{"formula": "Rb3Sc2InS6", "sg": "C2/m", "xc": "r2SCAN+rVV10", "cell volume per atom [A^3/atom]": 24}
{"formula": "Li3Cr2TiS6", "sg": "C2/m", "xc": "r2SCAN", "cell volume per atom [A^3/atom]": 16}